hybrid DFT (HSE06) predicts that a single oxygen vacancy near the interface between (100)-oriented orthorhombic HfO2 and the amorphous SiO2 beneath it (4.5 Å inside o-HfO2 from interface #1, site with 3 Hf neighbours) (remark: one site in one model; a nearby site is lower; a lower state of another sort isn't counted; this method missed its lab check) has a thermodynamic transition level (+2/+1) with respect to the valence band maximum of orthorhombic HfO2 of 3.94 eV, an E_C − ε(+2/+1) for orthorhombic HfO2 of 2.09 eV, a (+2/+1) charge transition level above the a-SiO2 VBM of 4.52 eV and an E_C − E_t (+2/+1, a-SiO2) of 2.95 eV.